DFT-LDA gives PtHfSe3Te (P3m1) (remark: doubtful: it includes the strain energy of another functional's geometry) an energy of formation of -0.83 eV/atom.